Computed values

According to PBEsol, tetragonal MoTa₁₄W in P4/mmm has a DOS near E_F (about ±0.4 eV) of 1.181 states/eV per atom.
According to LDA, tetragonal Ru₃Sc₄Si in P4/mmm has a DOS near E_F (about ±0.4 eV) of 0.553 states/eV per atom.
According to PBEsol, AuSn in Pnma has a DOS near E_F (about ±0.4 eV) of 0.408 states/eV per atom.
At the HSE06 level, cubic H₆K₂Pd in Fm3̄m shows a polycrystalline P-wave velocity of 3.501 km/s, a transverse elastic wave velocity in the polycrystal of 1.992 km/s and a Θ_D (elastic) of 265.7 K.